First-principles data

[HSE06] α-Sn: calculated band gap Eg = 0.0 eV [lab value: band gap 0.0 eV (α, 0 K)]
[HSE06] PbGe3Te4 [Pm] (remark: doubtful: the cells may differ in a second way, such as a distortion that only some of them made, so their differences needn't come from the stated change): calculated band gap Eg = 0.8 eV